Calculated properties

HSE06 hybrid DFT predicts that the oxygen self-interstitial (O_i) in magnesia (charge +1, spin 1/2, about C2h symmetry, nucleus: Mg with 6 O at 1.97 to 2.12 Å, 2.12 Å from the atom with the most spin, mean of 2 alike) has a ²⁵Mg quadrupolar coupling constant CQ of 2.59 MHz, an EFG asymmetry parameter η of 0.37, a Voronoi atomic spin population ρ of 0.001 electrons, an integrated s spin density inside the atomic PAW sphere of -0.001 electrons and a d-orbital spin population in the atom's PAW sphere of 0.001 electrons. PBEsol on HSE06 geometries gives silicon-site magnesium paired with oxygen-site nitrogen (MgSi–NO) in α-quartz silicon dioxide in P3_221 (charge +1, spin 1, about C1 symmetry, nucleus: Mg with 4 O at 1.84 to 2.19 Å, part of the defect, 3.49 Å from the atom with the most spin) a ²⁵Mg quadrupolar coupling constant CQ of 21.1 MHz and a Voronoi atomic spin population ρ of 0.000 electrons.